DFT results

1. Nb2AsP [Imm2], (100) surface plane, slab thickness = 8.5 Å: revPBE mean density of states in a window of roughly ±0.2 eV centred on EF 0.708 states/eV per atom
2. Ga2Al5As7 [P1], neutral arsenic vacancy (site 2 of 4), 28-atom host supercell, chemical potentials taken from the elemental phases: PBE (remark: doubtful: it includes the strain energy of another functional's geometry) formation enthalpy 3.52 eV
3. Sn2GeSi [R3m], (11-20) surface plane, H-capped slab of thickness 4.3 Å: r²SCAN (remark: doubtful: it includes the strain energy of another functional's geometry) surface energy referenced to the bulk and molecular H2 0.353 J/m^2
4. InGaAlAs3 [Imm2], (010) surface plane, slab thickness = 8.2 Å: LDA ionization potential 5.08 eV
5. AgCrTe2 [P-3m1], (11-20) surface plane, slab thickness = 4.2 Å: AM05 E_vac − EF 4.68 eV
6. Pb2HfTiO6 [R3m], silver substitutional on lead (site 2 of 2), 12.5% Ag doping: PBEsol unit cell dimension a 5.645 Å, c 13.88 Å, ⟨dNN⟩ (dopant site, 3-fold coordination) 2.502 Å, ΔV/V (per-atom volumes) -2.586 %
7. Bi4S3Te3, I substituting for S (3-fold site) in a sheet, 1 in 6: LAK (remark: doubtful) E_vac − EF 4.32 eV
8. HfZr4Ta3S16 [P3m1]: PBE+D3(BJ) ρ_calc 5.416 g/cm³, average nearest-neighbor distance 2.519 Å, unit cell dimension a 3.513 Å, c 45.87 Å, mean separation ⟨d⟩ between hafnium and its 6 closest neighbors 2.519 Å, mean separation ⟨d⟩ between tantalum and its 6 closest neighbors 2.500 Å
9. Hf2ZrS6 [C2/m]: PBE+rVV10L (remark: doubtful: it includes the strain energy of another functional's geometry) ΔHf -1.63 eV per atom
10. bismuth antimonide [R3m], (11-20) surface plane, slab thickness = 8.9 Å: HSEsol calculated energy gap 0.31 eV
11. V2MnFe [P4/mmm], (110) surface, 4.0 Å film: PBEsol (remark: doubtful) mean density of states in a window of roughly ±0.2 eV centred on EF 1.166 states/eV per atom
12. Zn3SSe2 [R3]: MACE-MPA-0 (machine-learned potential) ΔHf -0.74 eV per atom
13. SnPb3O4 [I4mm], isolated sheet, 1L: HSE06@PBE (remark: doubtful) ionization potential 4.96 eV
14. AlGaAs2 [P-4m2], (100) surface, 6.1 Å film: PBE E_vac − E_CBM 4.85 eV
15. InGaSeTe [Cm], isolated sheet, 1L: optB88-vdW ionization potential 5.63 eV
16. In4Al2P3As3 [Cm]: TPSS ΔHf -0.29 eV per atom